{"compound": "(100)-oriented LiF surface", "system": "ligand transfer F* + SnCl2 → Cl* + SnFCl, which hands Cl to a top Li atom (originally bonded to 5 F), 1.18 nm² slab cell", "method": "r2SCAN+rVV10", "remark": "not checked against measurements", "adsorption energy before reaction (negative if bound) [eV]": -1.05, "reaction energy (from the separated reactants to the separated products, in the surface's lowest form found) [eV]": 0.54}
{"compound": "initially bare tetragonal SrTiO3(001), SrO-ended, after replacing 14.9 O per nm² by S", "system": "1.21 nm² slab cell", "method": "r2SCAN+rVV10", "remark": "a rebuilt layer, which a real surface needn't reach; from a provisional projection; the slab may be too thin", "mean ICOHP of the intact back bonds to O before the modification (lifted surface Ti bonded to 5 S of the added atoms) [eV]": -4.52, "mean ICOHP of the intact back bonds to O after the modification (lifted surface Ti bonded to 5 S of the added atoms) [eV]": -5.77}
{"compound": "amorphous GaZnO_x (Ga/Zn = 1/1)", "system": "Zn atom (with a share of the trapped electrons; neighbours O at 1.92, 2.06 and 2.10 Å; nearest metal Zn at 2.40 Å; 2.42 Å from the defect) at an O vacancy holding one H (charge -1; as H on metal; the missing O was bonded to 2 Ga and 2 Zn; nearest metals Ga at 1.7 Å, Zn at 2.1 Å, Ga at 2.3 Å, Zn at 2.4 Å and Zn at 2.8 Å)", "method": "r2SCAN meta-GGA", "remark": "a learned potential made the glass; it may ionize in a larger cell; metals trap two of the electrons", "gain of s electrons in the atom's sphere (relative to the same atom without the defect)": 0.09}
{"compound": "tetragonal GeO2", "system": "substitutional Os impurity at the Ge site, charge +1, spin 3/2, about D2h symmetry, nucleus: Ge with 6 O at 1.85 to 1.90 Å, 3.47 Å from the atom with the most spin, mean of 4 alike", "method": "PBEsol on HSE06 geometries", "remark": "the ground state is unsure; not a gapped ground state in this method", "quadrupole coupling eQVzz/h of ⁷³Ge [MHz]": 14.2, "net spin on the atom (in its Voronoi cell) [electrons]": 0.004}
{"compound": "Ag_1 on Ru(10-10)", "method": "RPBE", "remark": "the same calculation in r2SCAN+rVV10 missed its lab check on barriers; the program warned about an electronic state; the slab's magnetism may be an artefact", "hopping diffusion barrier in the easiest direction [eV]": 0.125, "hopping diffusion barrier in the second easiest direction [eV]": 0.447}
{"compound": "aqueous conversion of [Hf(C4H6NO4)(OH)3(H2O)2] (distorted octahedral, singlet, ligand bound by 1 carboxyl O, protonated at amine N) to [Hf(C4H5NO4)(OH)2(H2O)] (octahedral, singlet, ligand bound by 1 amine N and 2 carboxyl O)", "system": "balanced by liquid water; ligand, in any protonation state: L-aspartate", "method": "ωB97M-V/SMD//B3LYP-D4 with no outer waters", "remark": "not checked against measurements", "standard Gibbs energy change at 25 °C [kJ/mol]": -8.1}
{"compound": "CuAu-I Ga0.5Al0.5As", "system": "B in an interstitial position, ordered alloy", "method": "r2SCAN meta-GGA", "Bader charge of the B atom (defect charge 0) [e]": -0.58}
{"compound": "gaseous Ti(SiMe3)(OMe)3⁻", "system": "doublet, anion of: trimethoxo(trimethylsilyl)titanium", "method": "ωB97X-D3(BJ)", "Ti-Si distance [Å]": 2.617, "shortest Ti-O distance (center to ligand) [Å]": 1.885, "longest Ti-O distance (center to ligand) [Å]": 1.917, "smallest O-Ti-O angle [degrees]": 108, "largest O-Ti-O angle [degrees]": 123, "smallest O-Ti-Si angle [degrees]": 104}
{"compound": "gaseous CoOCl2", "method": "ωB97X-D3(BJ)", "dipole moment [D]": 0.39}
{"compound": "InP (F-43m) with Cl on 3.12% of the P sites (6.1×10²⁰ cm⁻³)", "system": "periodic array of neutral dopants, at the undoped r2SCAN+rVV10 lattice, site symmetry m, no spin-orbit coupling", "method": "HSE06 on r2SCAN geometries", "remark": "not checked against measurements; the host is distorted throughout the cell", "dopant scattering potential for electrons (rms matrix element times cell volume, between states 0.93 Å⁻¹ apart and 0.90 eV from the band edge) [eV Å³]": 82}
{"compound": "zinc-blende GaP", "space_group": "F-43m", "system": "O on P's site next to S on P's site, charge +1, spin 1/2, about Cs symmetry", "method": "HSE06 hybrid DFT", "remark": "this charge is never the stable one", "net spin on all the Ga atoms [electrons]": 0.57, "net spin on all the O atoms [electrons]": 0.10, "net spin on all the P atoms [electrons]": 0.27, "net spin on all the S atoms [electrons]": 0.06}
{"compound": "dissociation of Ni(CH3CH(CH2)NCHCHNCH(CH3)CH3)* into Ni* and CH3CH(CH2)NCHCHNCH(CH3)CH3* on Al-terminated NiAl(100)", "method": "RPBE//rev-vdW-DF2", "activation barrier from the adsorbed reactant [eV]": 0.99}
{"compound": "hexagonal La2O3", "space_group": "P-3m1", "system": "Y–O defect pair (Y_{La}–O_{i}), global-minimum configuration found for each charge state", "method": "r2SCAN meta-GGA", "remark": "not checked against measurements", "lowest principal value of the elastic dipole (positive if it expands the crystal) (charge 0) [eV]": 0.1, "middle principal value of the elastic dipole (positive if it expands the crystal) (charge 0) [eV]": 4.0, "highest principal value of the elastic dipole (positive if it expands the crystal) (charge 0) [eV]": 9.6}
{"compound": "gas-phase formation of Si(OCH3)3(SCH3) and CH3OH from Si(OCH3)4 and CH3SH by protonolysis", "method": "transition-state theory with Eckart tunneling on PW6B95-D3(BJ)//ωB97X-D3(BJ)", "remark": "the same calculation in ωB97M-V missed its lab check on rates", "log10 of the rate constant in cm³ molecule⁻¹ s⁻¹ (100 °C, high-pressure limit)": -33.2, "log10 of the rate constant in cm³ molecule⁻¹ s⁻¹ (200 °C, high-pressure limit)": -29.4, "log10 of the rate constant in cm³ molecule⁻¹ s⁻¹ (300 °C, high-pressure limit)": -26.8, "log10 of the rate constant in cm³ molecule⁻¹ s⁻¹ (400 °C, high-pressure limit)": -25.0}
{"compound": "monoclinic ZrO2", "space_group": "P21/c", "system": "vanadium (V, which isn't a vacancy) on Zr's site, charge 0, spin 1/2, about C1 symmetry, nucleus: Zr with 7 O at 2.07 to 2.28 Å, 3.31 Å from the atom with the most spin", "method": "HSE06 hybrid DFT", "remark": "hardly checked against measurements for such a metal; the isotropic part lacks core polarization", "axial ⁹¹Zr hyperfine coupling b (A∥ = a + 2b) [MHz]": -0.78}
{"compound": "hydroxylated monoclinic HfO2(001), with 7.6 bridging OH per nm², then modified (added HCl: 7.6 per nm²)", "system": "recoil ejection of HCl from the surface, HCl kicked as a whole along the outward surface normal, no covalent bonds to the surface, Cl outermost, 1.06 nm² cell, 0 K", "method": "r2SCAN meta-GGA", "remark": "not checked against measurements", "frozen-atom removal energy (to take neutral HCl far away with every atom frozen) [eV]": 0.40}